Task: estimate the HSEsol+SOC result for the (110) surface of NbW2Mo (Fm-3m) (11.2 Å film).
Answer: E_vac − E_F 4.81 eV

Task: estimate the r2SCAN result for the Sr₂Cu(010) surface (#12) (slab thickness = 6.4 Å).
Answer: surface formation energy 0.56 J/m2

Q: What does PBEsol give for Zn substituting for Cu in Ta2CuAl5 (P4/mmm) (1 in 4)?
A: The DOS near E_F (about ±0.4 eV) is 0.473 states/eV per atom.

Task: estimate the MS-B86bl result for Nb substituting for Si (site 2 of 4) in SiO2 (P1) (1 in 16) (remark: doubtful: it includes the strain energy of another functional's geometry).
Answer: substitution energy 2.36 eV

Task: estimate the PBEsol result for Co₁₁Pb₅ (#221).
Answer: bulk modulus K 133 GPa

Q: What does N12 give for Ta substituting for In in CuInTe2 (I-42d) (1 in 8) (remark: doubtful: it includes the strain energy of another functional's geometry)?
A: The substitution energy is 2.57 eV.

Q: What does TASK give for Cs₃TlK₄S₄ (#6)?
A: The median ħω of optical transitions is 7.997 eV.

Task: estimate the r2SCAN result for Fe4Co2Pt5Ni5 (Amm2).
Answer: DOS near E_F (about ±0.4 eV) 0.559 states/eV per atom, spin polarization ratio near the Fermi energy -43.58 % and largest local spin magnetic moment μ_spin 3.336 μ_B